Simulation summary

Compound	Space group	System	Functional	Remark	Result
H-covered Si(110) surface, apart from the reacting sites	-	reaction AsH2C(CH3)3(g) → AsHC(CH3)3* + H* (dissociative adsorption) at two top atoms that surface each other across a trough (bare Si and bare Si), lateral cell area of 1.25 nm²	r2SCAN+rVV10	this method missed its lab check on barriers; the saddle covers only part of the step	barrier height with respect to the start of the path 0.26 eV; transition state energy with respect to the isolated reactants -0.69 eV; backward reaction barrier 1.95 eV
breakdown of CH3CH(C)NC(CH3)NCH(CH)CH3 already adsorbed on cobalt (0001) into CH3CH(C)NC(CH3)N* and CH3CHCH*	-	-	harmonic transition-state theory on RPBE//rev-vdW-DF2	-	log10 of the forward rate constant in s⁻¹ at 200 °C 1.8; log10 of the forward rate constant in s⁻¹ at 300 °C 3.8; log10 of the forward rate constant in s⁻¹ at 400 °C 5.2; lg(k_rev/s⁻¹) at 300 °C, site-normalised, unit coverages -3.7
low-density amorphous InGaZnO4 (5.53 g/cm³)	-	O atom (bonded to 2 In and 2 Zn; 3.83 Å from the defect) at interstitial H (charge -1; as a hydroxyl; nearest metals Zn at 2.4 Å, In at 2.5 Å, In at 2.5 Å, In at 2.6 Å and Ga at 2.9 Å)	HSE06 on r2SCAN geometries	such values missed their lab check; a learned potential made the glass; it may ionize in a larger cell; metals trap two of the electrons, and in HSE06 such forms are almost never as stable as charge +1	¹⁷O C_Q 2.51 MHz
fivefold-coordinated site on the α-AlF3 (01-12) surface	-	ligand transfer F* + SiCl4 → Cl* + SiFCl3, which hands Cl to a top Al atom (originally bonded to 5 F), A = 1.92 nm² per surface cell	r2SCAN+rVV10	the ligand ends on another atom	zero-point correction to ΔE_r, non-interacting reactants to non-interacting products 0.00 eV
cubic diamond (C)	-	nitrogen-vacancy (NV) center, charge -2, spin 1/2, about Cs symmetry, nucleus: N with 3 C at 1.46 Å, part of the defect, 2.73 Å from the atom with the most spin	r2SCAN on HSE06 geometries	in a test radical the isotropic part was over 25% off the all-electron value	a_iso(¹⁴N) -2.03 MHz; axial part b of the ¹⁴N hyperfine interaction (A∥ = a_iso + 2b) -0.18 MHz
amorphous Si3N4 with 4.3×10¹⁴ cm⁻² NH2 and 4.3×10¹⁴ cm⁻² NH	-	MoCl5 adsorbed on a full inhibitor layer of trichloro(propyl)silane (bound by Si(nPr)Cl3 + H* → SiC3H7Cl2* + HCl; 2.6 per nm²), less one molecule per cell,, slab cell with a surface area of 1.16 nm²	rev-vdW-DF2//r2SCAN+rVV10	not checked against measurements; one patch of a glass that a learned potential made; the slab has a lower form	adsorption energy for molecular (undissociated) adsorption, negative if favourable -0.54 eV
hydrogenated amorphous silicon-carbon alloy (a-SiC:H) with 42 at.% H (model composition Si40C44H60)	-	reaction Si-C + HF → Si-F + H-C of one molecule with one Si-C bond, for cleavage of one typical Si–C bond of length 1.92 Å, Si center bound to 4 C, departing C bound to 2 H and 2 Si, angles at C of 103°, 109° and 120° to the bond	r2SCAN+rVV10	the glass is a bond-switching model	ΔE_ZPE (free gas + empty glass → pre-reactive complex) 0.07 eV; ZPE-corrected minus uncorrected reaction energy (both measured from the free gas and the empty glass) 0.16 eV
atomic H adsorbed on Ir(111) precovered with 1.2 (EtCp) per nm²	-	1.61 nm² cell	optB88-vdW//rev-vdW-DF2	the same calculation in rev-vdW-DF2 missed its lab check on clean surfaces; the clean surface's cell may differ in width	shift in adsorption energy vs. the clean surface (positive if weaker) 0.20 eV
gas-phase reaction e + Rh(PF3) → Rh⁺ + PF3 + 2e	-	-	CCSD(T)//ωB97X-D3(BJ)	not checked against measurements; an atom's spin-orbit lowering may be too small	thermochemical reaction threshold ΔE(0 K) 9.67 eV
AlN	-	aluminum-site vacancy, charge -2, spin 1/2, about Cs symmetry, nucleus: Al with 4 N at 1.86 to 1.90 Å, 1.88 Å from the atom with the most spin	DD-PBE0 on HSE06 geometries	-	quadrupole coupling constant C_Q(²⁷Al) -5.00 MHz; Voronoi atomic spin population ρ 0.003 electrons
monoclinic HfO2	P21/c	Ir on Hf's site, net spin 1 μB at charge -4 and 0 μB at charge -5, in a metastable form at charge -4	DFT-r2SCAN	it has rearranged away from the named sites; one charge is never the lowest (negative U); such barriers missed their lab check, and real ones can be far lower	classical activation energy for electron capture at charge -4, from the CC diagram 0.01 eV; non-radiative electron-capture barrier by Marcus theory, starting from charge state -4 0.01 eV
bare Ni(111) following hydrogen adsorption, 1.6 × 10¹⁴ cm⁻² H added	-	A = 0.62 nm² per surface cell	rev-vdW-DF2//r2SCAN+rVV10	r2SCAN+rVV10 missed its lab check on level shifts	E_vac − E_F 5.36 eV; work-function difference, modified minus unmodified surface 0.01 eV
wurtzite-structure AlN with 33.3% of its cation sites occupied by Gd	-	(0001)-oriented film at -1% biaxial strain, single Al32Gd16N48 special quasirandom structure	DFT-PBEsol	not checked against measurements	a lattice parameter 3.321 angstrom; unit-cell edge c 5.276 angstrom
formation of [MoO3F2(H2O)]²⁻(aq) and H⁺(aq) from [MoO2F2(OH)(H2O)]⁻(aq)	-	-	ωB97M-V/SMD//B3LYP-D4 with 12 explicit outer waters	this method missed its lab check; the method's mean absolute error on like measurements is 1.6 log units	pK_a at 25 °C 2.6; standard molar Gibbs energy of reaction at 25 °C 15.1 kJ mol⁻¹
Al3Hf	I4/mmm	interstitial Hf, having pushed one Al off its site, D022 structure	RPBE + dilute-defect thermodynamics	not checked against measurements; may not be converged with the cell's size	low-temperature effective formation energy at exact stoichiometry 2.00 eV
wurtzite-phase GaN in which 2.08% vacancies on the cation sublattice are compensated by 2.08% vacancies on the nitrogen sublattice	-	variable-cell relaxation to zero stress, Ga47N47 supercell	DFT-PBEsol	the same calculation in HSE06 missed its lab check	calculated bandgap energy (counting any defect levels) 0.58 eV